crystal  space group  theory  total energy with respect to the Immm structure [meV per atom]
CaO2  I41/amd  DFT (r2SCAN)  810.9